Crystal, Space group, System, Theory, Remark, Result
ReO3-type scandium trifluoride, -, -, PBEsol, doubtful, hole mass (harmonic mean over directions) 3.374 m_e
monoclinic In2GaAlO6, Cm, -, PBEsol, doubtful, hole mass (harmonic mean over directions) 0.768 m_e
triclinic Ba4SiGe3O12, P1, -, vdW-DF-cx, -, hole mass (harmonic mean over directions) 3.779 m_e
orthorhombic Sc6InGaN8, Immm, -, LDA, -, hole mass (harmonic mean over directions) 0.344 m_e; shear modulus (Hill average) 144.2 GPa; Young's modulus (Hill average) 355.6 GPa; highest zone-centre vibration of the computed cell 670.0 cm⁻¹; energy of mixing from Sc3InN4 and Sc3GaN4 in the Cmmm structure 7.589 meV/atom
monoclinic ordered MoS1.5Se0.5, Cm, -, GLLB-SC, -, hole mass (harmonic mean over directions) 0.830 m_e
orthorhombic Sr2Ca2SnGe, Pmn2_1, -, revTPSS, -, hole mass (harmonic mean over directions) 0.361 m_e
triclinic Ga4Sc2AlInO12, P1, -, r2SCAN, -, hole mass (harmonic mean over directions) 5.035 m_e; energy of mixing from Ga2ScAlO6 and Ga2ScInO6 in the P1 structure -22.38 meV/atom
monoclinic Bi3SbTe6, Pm, -, GLLB-SC, -, hole mass (harmonic mean over directions) 0.176 m_e
Pb4SnS2Te3, R-3m, -, BLYP, doubtful, hole mass (harmonic mean over directions) 0.114 m_e
In3Al3SbP3As2, Cm, -, PBEsol, -, hole mass (harmonic mean over directions) 0.209 m_e; energy of mixing from In3Al3P4As2 and In3Al3Sb4As2 in the Cm structure 14.16 meV/atom
monoclinic ordered W0.5Mo0.5O3, Pm, "two-dimensional crystal, N = 2 layers", PBE, -, hole mass (harmonic mean over directions) 1.192 m_e
Hf2TiVO8, Cm, -, PBE, doubtful, hole mass (harmonic mean over directions) 6.714 m_e
tetragonal YSc2InN4, I-4m2, -, PBEsol, -, hole mass (harmonic mean over directions) 0.394 m_e; shear modulus (Hill average) 126.8 GPa; Young's modulus (Hill average) 311.4 GPa; elastic constant C11 343.8 GPa; elastic constant C12 110.5 GPa
rhombohedral BiSbI6, R3, -, PBEsol+D3(BJ), -, hole mass (harmonic mean over directions) 1.232 m_e
β-GaS, P63/mmc, -, r2SCAN+D3(BJ), -, hole mass (harmonic mean over directions) 0.468 m_e
Mg3CdO4, P-43m, -, PBEsol, -, hole mass (harmonic mean over directions) 1.484 m_e; shear modulus (Hill average) 36.81 GPa; Young's modulus (Hill average) 99.86 GPa; highest zone-centre vibration of the computed cell 519.7 cm⁻¹; energy of mixing from CdO and MgO in the F-43m structure -0.623 meV/atom; Poisson's ratio (Hill average) 0.356
rhombohedral AlGa3SbAs3, R3m, -, PBEsol, doubtful: the gap is so narrow that the bands may be inverted, hole mass (harmonic mean over directions) 0.071 m_e
rhombohedral ordered In1.5Al0.5O3, R3, -, PBE+D3, doubtful, hole mass (harmonic mean over directions) 2.693 m_e
rhombohedral LaScBiAlO6, R3, -, PBE, doubtful, hole mass (harmonic mean over directions) 2.774 m_e
rhombohedral SnHfO3, R-3, "two-dimensional crystal, N = 2 layers", r2SCAN+rVV10, -, hole mass (harmonic mean over directions) 0.745 m_e
monoclinic Al2InGa9N12, Cm, -, rev-vdW-DF2, -, hole mass (harmonic mean over directions) 0.442 m_e
SnO, Pmn21, "sheet, 2 layers", r2SCAN+rVV10, doubtful, hole mass (harmonic mean over directions) 3.497 m_e
monoclinic SbPO4 (antimony(III) phosphate), P2_1/m, "two-dimensional crystal, N = 2 layers", LDA, -, hole mass (harmonic mean over directions) 1.627 m_e
tetragonal Zr2SnGeO8, I-42m, -, PBE, -, hole mass (harmonic mean over directions) 2.137 m_e
rhombohedral ZrNCl (zirconium nitride chloride), R-3m, "two-dimensional crystal, 1 ML", optB88-vdW, -, hole mass (harmonic mean over directions) 2.707 m_e
Sn4Ge8SeS3Te8, P3m1, -, PBE, -, hole mass (harmonic mean over directions) 0.163 m_e; energy of mixing from SnGe2SeTe2 and SnGe2STe2 in the P3m1 structure 0.231 meV/atom
Pb4SnSe3Te2, R3m, -, PBE, -, hole mass (harmonic mean over directions) 0.122 m_e
orthorhombic YScAl2O6, Imm2, -, r2SCAN, -, hole mass (harmonic mean over directions) 1.170 m_e
monoclinic Hf2SnS6, C2/m, -, r2SCAN, -, hole mass (harmonic mean over directions) 0.930 m_e
ordered PbSe0.125S0.875, -, two-dimensional crystal, revTPSS, -, hole mass (harmonic mean over directions) 0.172 m_e
cubic LaBi3Al4O12, Im-3m, -, r2SCAN, -, hole mass (harmonic mean over directions) 1.205 m_e
monoclinic Al2Ga6PAs7, Cm, -, PBE, -, hole mass (harmonic mean over directions) 0.106 m_e; energy of mixing from Ga8PAs7 and Al8PAs7 in the Cm structure 4.518 meV/atom